Simulation summary

Formula & Case & Method & Remark & Result \\
\hline
bare Mo(110) & C atom (in C10H14CuO4; bonded to O and 2 C, and to Mo of the surface; one of 2 alike) of the adsorbed product of the step Cu(acac)2 → Cu(acac)* + acac*, coverage 0.89 per nm² & r2SCAN ΔSCF on r2SCAN+rVV10 geometries & its lab check passed, but had no case like this; the product may have lower forms & core-level C 1s binding energy (from the Fermi level, calibrated to one measured line) 285.96 eV \\
single gas-phase pair of neutral Sr and Cd atoms & collision: head-on, energy: CM frame, electronic state: lowest found & scalar-relativistic r2SCAN & not checked against measurements & distance of closest approach (at 1 eV) 2.678 Å; distance of closest approach (at 3 eV) 2.266 Å; distance of closest approach (at 10 eV) 1.844 Å; distance of closest approach (at 30 eV) 1.503 Å; distance of closest approach (at 100 eV) 1.179 Å; distance of closest approach (at 300 eV) 0.925 Å \\